Computed values

formula & space group & functional & computed lowest direct bandgap [eV] \\
\hline
Li3 O4 Re1 & #121 & HSEsol+SOC & 2.048 \\